We ran r2SCAN on interstitial H in W3CrNi4B4 [Pmn21] and found that its binding energy of one added H atom is -0.93 eV, its volume that one added H atom takes up is 2.6 Å³ and its change of the cell's net moment with one H atom added is 0.15 μB.
We ran r2SCAN on an interstitial H atom (H_i) in cubic Ni21InB20 [Pm-3m] and found that its binding energy of one added H atom is -0.57 eV, its volume that one added H atom takes up is 2.7 Å³ and its change of the cell's net moment with one H atom added is 0.00 μB.
When an interstitial H atom (H_i) in tetragonal Ta3Ru [P4/mmm] is calculated with r2SCAN, the binding energy of one added H atom is -0.10 eV, the volume that one added H atom takes up is 3.3 Å³ and the change of the cell's net moment with one H atom added is 0.00 μB.
When an interstitial H atom (H_i) in rhombohedral LiMoO2 [R-3m] is calculated with r2SCAN+U, the binding energy of one added H atom is -1.86 eV, the volume that one added H atom takes up is 8.7 Å³ and the change of the cell's net moment with one H atom added is 1 μB.
We ran r2SCAN on interstitial H in monoclinic CoGe [C2/m] and found that its binding energy of one added H atom is -0.33 eV, its volume that one added H atom takes up is 2.8 Å³ and its change of the cell's net moment with one H atom added is 0.00 μB.
When interstitial H in Th7Ni3 [P63mc] is calculated with r2SCAN, the binding energy of one added H atom is 0.52 eV, the volume that one added H atom takes up is 1.6 Å³ and the change of the cell's net moment with one H atom added is 0.00 μB.
We ran r2SCAN on an interstitial H atom (H_i) in monoclinic PtSnGe [P21] and found that its binding energy of one added H atom is -0.37 eV, its volume that one added H atom takes up is 5.2 Å³ and its change of the cell's net moment with one H atom added is 0.00 μB.
We ran r2SCAN+rVV10 on interstitial H in BiIn3Te4 [Pm-3m] (remark: in a cell of 8 atoms) and found that its binding energy of one added H atom is -0.74 eV and its volume that one added H atom takes up is 17.0 Å³.
We ran MS2 on an interstitial H atom (H_i) in cubic PtCuBe4 [F-43m] (remark: in a cell of 24 atoms) and found that its binding energy of one added H atom is -0.76 eV and its volume that one added H atom takes up is 3.0 Å³.
We ran r2SCAN on an interstitial H atom (H_i) in orthorhombic Fe2MnSn [Cmcm] (remark: in a cell of 16 atoms) and found that its binding energy of one added H atom is 0.11 eV and its volume that one added H atom takes up is 0.2 Å³.
When interstitial H in Zr3Zn3N [Fd-3m] is calculated with r2SCAN, the binding energy of one added H atom is 0.68 eV, the volume that one added H atom takes up is 0.5 Å³ and the change of the cell's net moment with one H atom added is 0.00 μB.
When interstitial H in ErMgNi [P-62m] is calculated with r2SCAN (remark: 4f moments left out), the binding energy of one added H atom is 0.74 eV, the volume that one added H atom takes up is 2.2 Å³ and the change of the cell's net moment with one H atom added is 0.00 μB.
When an interstitial H atom (H_i) in tetragonal Sc4Mg3CdSb4Te4 [P4/mmm] is calculated with r2SCAN+rVV10, the binding energy of one added H atom is -0.91 eV, the volume that one added H atom takes up is 2.4 Å³ and the change of the cell's net moment with one H atom added is 0.00 μB.
We ran r2SCAN on an interstitial H atom (H_i) in tetragonal Ca2MgPd13Si2 [I4mm] and found that its binding energy of one added H atom is 0.34 eV, its volume that one added H atom takes up is 2.4 Å³ and its change of the cell's net moment with one H atom added is 0.00 μB.
We ran r2SCAN on interstitial H in Cr4ZrN5 [I4/m] and found that its binding energy of one added H atom is -2.27 eV, its volume that one added H atom takes up is 5.5 Å³ and its change of the cell's net moment with one H atom added is 0.26 μB.
We ran r2SCAN on an interstitial H atom (H_i) in cubic Pt2GaGe3 [Pn-3m] and found that its binding energy of one added H atom is -1.09 eV, its volume that one added H atom takes up is 7.4 Å³ and its change of the cell's net moment with one H atom added is 0.00 μB.
We ran r2SCAN on an interstitial H atom (H_i) in rhombohedral ordered Mg0.25Cd0.75Te [R3m] and found that its binding energy of one added H atom is -1.96 eV, its volume that one added H atom takes up is 17.7 Å³ and its change of the cell's net moment with one H atom added is 0.99 μB.
We ran r2SCAN on an interstitial H atom (H_i) in orthorhombic MnCo2Si3 [Cmmm] and found that its binding energy of one added H atom is -1.59 eV, its volume that one added H atom takes up is 4.3 Å³ and its change of the cell's net moment with one H atom added is 0.72 μB.
We ran r2SCAN on an interstitial H atom (H_i) in tetragonal PtAlSi [P42/mmc] and found that its binding energy of one added H atom is -0.85 eV, its volume that one added H atom takes up is 3.5 Å³ and its change of the cell's net moment with one H atom added is 0.00 μB.
We ran r2SCAN on interstitial H in FeSi64 [P-43m] and found that its binding energy of one added H atom is -0.97 eV, its volume that one added H atom takes up is 7.0 Å³ and its change of the cell's net moment with one H atom added is 1 μB.
When an interstitial H atom (H_i) in tetragonal ordered Zr0.8Ti0.2N [I4/m] is calculated with r2SCAN, the binding energy of one added H atom is -1.47 eV, the volume that one added H atom takes up is 2.5 Å³ and the change of the cell's net moment with one H atom added is 0.00 μB.
We ran r2SCAN on interstitial H in MoSi2 [Pnma] and found that its binding energy of one added H atom is -0.83 eV, its volume that one added H atom takes up is 2.8 Å³ and its change of the cell's net moment with one H atom added is 0.00 μB.
When an interstitial H atom (H_i) in orthorhombic TaIrGe [Pnma] is calculated with r2SCAN (remark: in a cell of 24 atoms), the binding energy of one added H atom is -0.70 eV and the volume that one added H atom takes up is 2.1 Å³.
We ran r2SCAN on an interstitial H atom (H_i) in orthorhombic MoCoB [Pnma] and found that its binding energy of one added H atom is -0.78 eV, its volume that one added H atom takes up is 2.2 Å³ and its change of the cell's net moment with one H atom added is 0.00 μB.
We ran r2SCAN on an interstitial H atom (H_i) in cubic Pb3BiTe4 [Pm-3m] and found that its binding energy of one added H atom is -0.75 eV and its volume that one added H atom takes up is 20.5 Å³.
When an interstitial H atom (H_i) in orthorhombic Ni3GaSi5 [Imm2] is calculated with r2SCAN, the binding energy of one added H atom is -1.56 eV, the volume that one added H atom takes up is 4.7 Å³ and the change of the cell's net moment with one H atom added is 0.00 μB.
We ran r2SCAN on an interstitial H atom (H_i) in rhombohedral Ga2GeAs2 [R3m] and found that its binding energy of one added H atom is -1.53 eV, its volume that one added H atom takes up is 19.8 Å³ and its change of the cell's net moment with one H atom added is 0.00 μB.
When an interstitial H atom (H_i) in monoclinic HfNb11N20 [Pm] is calculated with r2SCAN (remark: in a cell of 32 atoms), the binding energy of one added H atom is 1.55 eV and the volume that one added H atom takes up is 1.5 Å³.
When an interstitial H atom (H_i) in cubic PbPtTe [P213] is calculated with r2SCAN, the binding energy of one added H atom is -0.29 eV, the volume that one added H atom takes up is 6.2 Å³ and the change of the cell's net moment with one H atom added is 0.00 μB.
When an interstitial H atom (H_i) in zincblende GaAs is calculated with r2SCAN, the binding energy of one added H atom is -1.88 eV, the volume that one added H atom takes up is 16.4 Å³ and the change of the cell's net moment with one H atom added is 0.00 μB.
We ran r2SCAN on an interstitial H atom (H_i) in chalcopyrite BeSiP2 and found that its binding energy of one added H atom is -1.92 eV, its volume that one added H atom takes up is 2.4 Å³ and its change of the cell's net moment with one H atom added is 0.00 μB.
When an interstitial H atom (H_i) in rhombohedral Sr3Sc4O9 [R3] is calculated with r2SCAN, the binding energy of one added H atom is -1.71 eV, the volume that one added H atom takes up is 5.0 Å³ and the change of the cell's net moment with one H atom added is 1 μB.